## ordered Ge0.25Si0.75O2 (#5)
rigid-ion Morse (force field) results
volume: 14.5 Å³/atom